A (001)-oriented surface of HgCuAgSiS4 in No. 82 was studied in r2SCAN+rVV10, where its surface energy equals 0.5 J/m².
Within DFT-r2SCAN, a (041)-oriented surface of Ga3Ni4Y2 in No. 64 (no spin) is found to have a surface energy of 1.5 J/m².
The (11-26) surface of Mg2PtCu3 in R-3m was studied in DFT-r2SCAN, where its surface energy equals 1.6 J/m².
A (100)-oriented surface of AlZn2O2N in No. 36 was studied in r2SCAN+rVV10, where its surface energy equals 1.2 J/m².
Within r2SCAN+rVV10, a (110)-oriented surface of WBaO3 in No. 221 is found to have a surface energy of 1.5 J/m².
A (100)-oriented surface of InSb in No. 129 was studied in r2SCAN+rVV10, where its surface energy equals 0.4 J/m².
Within DFT-r2SCAN, a (101)-oriented surface of orthorhombic-I HfO2 is found to have a surface energy of 1.7 J/m².
A (001)-oriented surface of KAsO3 in No. 19 was studied in DFT-r2SCAN, where its surface energy equals 0.1 J/m².
A (100)-oriented surface of KTeF5 in No. 57 was studied in r2SCAN+rVV10, where its surface energy equals 0.2 J/m².
The (010) surface of monoclinic As2Se3 in P21/c was studied in r2SCAN+D4, where its surface energy equals 0.1 J/m².
Within DFT-r2SCAN, a (111)-oriented surface of Ca2Na3SbS6 in No. 12 (remark: may be polar) is found to have a surface energy of 0.6 J/m².
A (001)-oriented surface of Ta3HfSi2 in No. 42 was studied in DFT-r2SCAN, where its surface energy equals 3.0 J/m².
Within DFT-r2SCAN, the (51-2) surface of AgZnInS3 in Cm is found to have a surface energy of 0.5 J/m².
Within r2SCAN+rVV10, the (11-20) surface of BiAs in R3m is found to have a surface energy of 0.7 J/m².
The (001) surface of Sr5Ga6O14 in P21/c was studied in DFT-r2SCAN, where its surface energy equals 1.1 J/m².
Within DFT-r2SCAN, a (-111)-oriented surface of Na8Tl7Ni8BF48 in No. 1 is found to have a surface energy of 0.4 J/m².
Within r2SCAN+rVV10, a (101)-oriented surface of ThIn2Se3 in No. 11 is found to have a surface energy of 0.2 J/m².
A (012)-oriented surface of RhTaSi in No. 62 was studied in r2SCAN+rVV10, where its surface energy equals 3.0 J/m².
A (021)-oriented surface of Ga3Ca7N2 in No. 65 was studied in r2SCAN+rVV10, where its surface energy equals 0.9 J/m².
Within DFT-r2SCAN, the (112) surface of Ti2Cu3 in P4/nmm is found to have a surface energy of 2.0 J/m².
Within DFT-r2SCAN, a (01-1)-oriented surface of SrPt7S8O32 in No. 2 (remark: may be polar) is found to have a surface energy of 0.6 J/m².
Within r2SCAN+rVV10, a (100)-oriented surface of AlHgI4 in No. 2 is found to have a surface energy of 0.2 J/m².
Within r2SCAN+rVV10, a (111)-oriented surface of AgCuCa3 in No. 26 is found to have a surface energy of 0.8 J/m².
The (010) surface of Ti3Nb2B6 in Cmmm was studied in DFT-r2SCAN, where its surface energy equals 2.9 J/m².
Within DFT-r2SCAN, the (010) surface of LiMgAlSe3 in Cm is found to have a surface energy of 0.5 J/m².
Within DFT-r2SCAN, the (110) surface of Gd3B2N4 in Immm is found to have a surface energy of 1.3 J/m².
Within DFT-r2SCAN, a (021)-oriented surface of Ag3Mg9Sr in No. 12 is found to have a surface energy of 0.8 J/m².
Within DFT-r2SCAN, a (110)-oriented surface of Hg27PS26 in No. 216 is found to have a surface energy of 0.2 J/m².
Within r2SCAN+rVV10, a (20-1)-oriented surface of Ga2Ag2Te3Se in No. 5 is found to have a surface energy of 0.5 J/m².
Within DFT-r2SCAN, a (100)-oriented surface of Ga2O3 in No. 60 is found to have a surface energy of 1.4 J/m².
The (111) surface of Ba3Lu2O6 in Cmce was studied in DFT-r2SCAN, where its surface energy equals 0.8 J/m².
Within DFT-r2SCAN, a (110)-oriented surface of VHf4Sr23O32 in No. 65 (remark: may be polar) is found to have a surface energy of 0.7 J/m².